Calculated properties

compound	symmetry	system	theory	remark	VBM depth below vacuum [eV]
KFeMo2O8	P-3m1	(10-10) surface, 9.8 Å film	LDA+U	-	5.35
Mg2Pb2SnS5(11-20) slab	R3m	7.9 Å slab	HISS	doubtful: the cells may differ in a second way, such as a distortion that only some of them made, so their differences needn't come from the stated change	5.61
Ti2Ru3Sb2	R3m	(11-20) surface, 10.9 Å film	DFT-PBEsol	-	4.23
Sr2In2O5	C2/m	(100) surface, 4.8 Å film	mBEEF	-	4.16
LiFeO3(100) slab	Pnna	7.1 Å slab	hybrid DFT (HSE06)	not the ground state	7.66
Be2Zn3SSe4(100) slab	I-4m2	3.8 Å slab	HISS	-	6.44
Tl2HgSnTe4	I-42m	(100) surface, 8.4 Å film	DFT (r2SCAN)	-	5.51
CaLaPTe(11-20) slab	R3m	10.8 Å slab	HSE12	-	4.34
InSbSe3	-	neutral antimony-on-indium antisite in a sheet, 35-atom supercell	DFT (LDA)	doubtful	5.47
MgCdZnSe3(010) slab	Imm2	4.2 Å slab	DFT (r2SCAN)	-	6.17
K2CdSnS4	I-4	(100) surface, 14.5 Å film	hybrid DFT (HSE06)	-	6.39
Ba2GaSnAs(010) slab	P2_1/m	4.6 Å slab	WC	-	3.17
Mn2Sn3O8	C2/m	(110) surface, 10.5 Å film	DFT (r2SCAN)	-	5.72
Ag3AuSe2	R32	(10-10) surface, 6.3 Å film	hybrid DFT (HSE06)	-	6.07
KAgC2	P4/mmm	(110) surface, 9.0 Å film	r2SCAN+rVV10	-	5.26
RbNaO(100) slab	P4/nmm	8.1 Å slab	SCAN	-	2.00